Fe3Ni (R-3m, no. 166) was studied in r2SCAN meta-GGA, where its density of states within about 0.2 eV of the Fermi level equals 0.546 states/eV per atom, its mean Fermi velocity equals 4.728 10⁵ m/s, its spin polarisation near the Fermi level equals -51.77 % and its largest spin moment on one atom equals 2.863 μB.

The Ti_{Sb} defect in famatinite (Cu3SbS4) (on 1 of 4 sublattice sites) was studied in r2SCAN+SOC (remark: doubtful: it includes the strain energy of another functional's geometry), where its substitution energy equals -3.63 eV.

The neutral Te_{Sb} defect (next to 2 Se and 4 Te) in a sheet of Sb2SeTe2 (relative to the pure elements, supercell of 20 atoms) was studied in HSE06 hybrid DFT (remark: doubtful: it includes the strain energy of another functional's geometry), where its defect formation energy equals 1.26 eV.

Within HSE06 hybrid DFT, Bi substituting for Hg in SrHgO2 (R-3m) (1 in 7) (remark: doubtful: it includes the strain energy of another functional's geometry) is found to have a substitution energy of 0.42 eV.